{"compound": "CuGaI4", "space_group": "I-4", "method": "r²SCAN+rVV10", "average phonon frequency of the Cu atoms [cm^-1]": 106, "average phonon frequency of the Ga atoms [cm^-1]": 170, "average phonon frequency of the I atoms [cm^-1]": 85}
{"compound": "SnMgN2", "space_group": "I-42d", "system": "p-type carriers", "method": "r²SCAN+SOC", "(S²σ/τ)_max at T = 300 K [×10¹⁰ W/(m K² s)]": 28, "(S²σ/τ)_max at T = 600 K [×10¹⁰ W/(m K² s)]": 66, "(S²σ/τ)_max at T = 900 K [×10¹⁰ W/(m K² s)]": 90}
{"compound": "Mg2ZnN2", "space_group": "I4/mmm", "method": "DFT (r2SCAN)", "mean energy of the longitudinal polar phonons [meV]": 70}
{"compound": "GaSO4F", "space_group": "C2/c", "system": "electron carriers", "method": "r²SCAN+SOC", "thermoelectric power at 600 K and a carrier density of 1e+18 cm⁻³ [μV/K]": -497, "thermoelectric power at 600 K and a carrier density of 1e+19 cm⁻³ [μV/K]": -302, "thermoelectric power at 600 K and a carrier density of 1e+20 cm⁻³ [μV/K]": -127}